First-principles data

[r2SCAN] hexagonal iron monogermanide: crystallographic density Dx = 7.27 g/cc, energy above the convex hull of competing phases = 58 meV atom⁻¹, cohesive energy of the solid = 4.26 eV per atom, density of states at the Fermi level = 0.64 per eV per atom
[PBEsol] SrZnBi2 [I4/mmm]: crystallographic density Dx = 8.35 g/cc, energy above the convex hull of competing phases = 38 meV atom⁻¹, density of states at the Fermi level = 0.26 per eV per atom
[r2SCAN+rVV10] Tm(SeO3)Cl [Pnma]: crystallographic density Dx = 5.26 g/cc, energy above the convex hull of competing phases = -62 meV atom⁻¹
[r2SCAN] Hf4AlC3 [P63/mmc]: crystallographic density Dx = 11.07 g/cc, energy above the convex hull of competing phases = 0 meV atom⁻¹, cohesive energy of the solid = 7.43 eV per atom, density of states at the Fermi level = 0.16 per eV per atom
[r2SCAN] Bi2IrO6 [P42/mnm]: crystallographic density Dx = 9.25 g/cc, energy above the convex hull of competing phases = 57 meV atom⁻¹, cohesive energy of the solid = 4.20 eV per atom, density of states at the Fermi level = 0.17 per eV per atom
[r2SCAN+rVV10] Mg2HgTe3 [Imm2]: crystallographic density Dx = 5.17 g/cc, energy above the convex hull of competing phases = 12 meV atom⁻¹, cohesive energy of the solid = 2.71 eV per atom
[r2SCAN] Na3InO3 [P-1]: crystallographic density Dx = 3.62 g/cc, energy above the convex hull of competing phases = 57 meV atom⁻¹, cohesive energy of the solid = 3.62 eV per atom
[r2SCAN] Ag4O3 [I41/amd]: crystallographic density Dx = 7.07 g/cc, energy above the convex hull of competing phases = 18 meV atom⁻¹, cohesive energy of the solid = 2.98 eV per atom
[r2SCAN] ZrNb4 [C2/m]: crystallographic density Dx = 8.13 g/cc, energy above the convex hull of competing phases = 64 meV atom⁻¹, cohesive energy of the solid = 6.22 eV per atom, density of states at the Fermi level = 1.49 per eV per atom
[r2SCAN+rVV10] K3SiTe3 [C2/m]: crystallographic density Dx = 3.43 g/cc, energy above the convex hull of competing phases = -83 meV atom⁻¹, cohesive energy of the solid = 3.13 eV per atom; vs expt.: density = 3.36 g/cm³ (monoclinic, directly measured)
[r2SCAN] FeIr [Pm-3m]: crystallographic density Dx = 15.41 g/cc, energy above the convex hull of competing phases = -56 meV atom⁻¹, cohesive energy of the solid = 6.09 eV per atom, density of states at the Fermi level = 0.24 per eV per atom
[PBEsol] SrPt6As2 [Pa-3]: crystallographic density Dx = 14.41 g/cc, energy above the convex hull of competing phases = 52 meV atom⁻¹, density of states at the Fermi level = 0.34 per eV per atom
[r2SCAN] FeIrO4 [P2/c]: crystallographic density Dx = 8.43 g/cc, energy above the convex hull of competing phases = 49 meV atom⁻¹, cohesive energy of the solid = 5.00 eV per atom, density of states at the Fermi level = 0.38 per eV per atom
[r2SCAN] Y3CuO [Cmcm]: crystallographic density Dx = 5.64 g/cc, energy above the convex hull of competing phases = 40 meV atom⁻¹, cohesive energy of the solid = 5.17 eV per atom, density of states at the Fermi level = 0.68 per eV per atom
[r2SCAN] Lu4Hf3O12 [P-1]: crystallographic density Dx = 9.94 g/cc, energy above the convex hull of competing phases = -15 meV atom⁻¹, cohesive energy of the solid = 7.56 eV per atom
[r2SCAN+U] Ba2NiUO6 [Fm-3m]: crystallographic density Dx = 7.61 g/cc, energy above the convex hull of competing phases = -11 meV atom⁻¹
[r2SCAN+U] CaFeO2 [R-3m]: crystallographic density Dx = 4.52 g/cc, energy above the convex hull of competing phases = 49 meV atom⁻¹
[r2SCAN] Ti7Al6 [I4/mmm]: crystallographic density Dx = 3.91 g/cc, energy above the convex hull of competing phases = 9 meV atom⁻¹, cohesive energy of the solid = 4.59 eV per atom, density of states at the Fermi level = 0.76 per eV per atom
[r2SCAN+rVV10] Sr2Bi2O2S3 [C2/m]: crystallographic density Dx = 5.94 g/cc, cohesive energy of the solid = 4.41 eV per atom
[r2SCAN] CaPd5 [P6/mmm]: crystallographic density Dx = 8.85 g/cc, energy above the convex hull of competing phases = 8 meV atom⁻¹, cohesive energy of the solid = 4.14 eV per atom, density of states at the Fermi level = 0.89 per eV per atom
[r2SCAN+rVV10] Sc2TiO5 [Cmc21]: crystallographic density Dx = 3.65 g/cc, energy above the convex hull of competing phases = 6 meV atom⁻¹, cohesive energy of the solid = 7.16 eV per atom
[r2SCAN] L21 Ni2ZrIn: crystallographic density Dx = 8.72 g/cc, energy above the convex hull of competing phases = 1 meV atom⁻¹, cohesive energy of the solid = 4.79 eV per atom, density of states at the Fermi level = 0.80 per eV per atom
[r2SCAN+U] CsNiCrF6 [Imma]: crystallographic density Dx = 4.35 g/cc, energy above the convex hull of competing phases = -29 meV atom⁻¹
[r2SCAN] SrP2 [P21/c]: crystallographic density Dx = 3.38 g/cc, energy above the convex hull of competing phases = -1 meV atom⁻¹, cohesive energy of the solid = 3.81 eV per atom
[r2SCAN] Y4GeS3 [Cmmm]: crystallographic density Dx = 4.87 g/cc, energy above the convex hull of competing phases = 17 meV atom⁻¹, cohesive energy of the solid = 5.67 eV per atom, density of states at the Fermi level = 0.30 per eV per atom
[r2SCAN] Pu6Tl2C [Fm-3m]: crystallographic density Dx = 13.76 g/cc, energy above the convex hull of competing phases = -72 meV atom⁻¹, cohesive energy of the solid = 3.83 eV per atom, density of states at the Fermi level = 0.77 per eV per atom
[r2SCAN] La2B8O15 [P2/c]: crystallographic density Dx = 4.62 g/cc, energy above the convex hull of competing phases = 10 meV atom⁻¹, cohesive energy of the solid = 6.90 eV per atom
[r2SCAN] Mg2InTaO6 [R3]: crystallographic density Dx = 6.53 g/cc, energy above the convex hull of competing phases = 21 meV atom⁻¹, cohesive energy of the solid = 5.85 eV per atom
[r2SCAN+D4] Nb2PS10 [P21212]: crystallographic density Dx = 2.72 g/cc, energy above the convex hull of competing phases = -6 meV atom⁻¹
[r2SCAN+rVV10] CdAlSbSe [I212121]: crystallographic density Dx = 4.94 g/cc, energy above the convex hull of competing phases = 40 meV atom⁻¹, cohesive energy of the solid = 3.12 eV per atom
[r2SCAN] CsVN2 [Fd-3m]: crystallographic density Dx = 4.89 g/cc, energy above the convex hull of competing phases = -198 meV atom⁻¹, cohesive energy of the solid = 4.70 eV per atom
[r2SCAN] ScFe4Si2 [Pnnm]: crystallographic density Dx = 5.84 g/cc, energy above the convex hull of competing phases = 21 meV atom⁻¹, cohesive energy of the solid = 4.96 eV per atom, density of states at the Fermi level = 0.49 per eV per atom